{"formula": "film of perovskite GdScO₃(110) on rhombohedral MnTiO₃(01-12)", "xc": "r²SCAN+rVV10", "work of separation [J/m2]": 1.90, "d_min (film–substrate) [Å]": 1.88, "interface dipole [eV]": -1.69}
{"formula": "film of cubic SrCl₂(110) on monoclinic LaVO₄(001)", "xc": "r²SCAN+rVV10", "work of separation [J/m2]": 0.775, "d_min (film–substrate) [Å]": 2.43, "interface dipole [eV]": -0.796}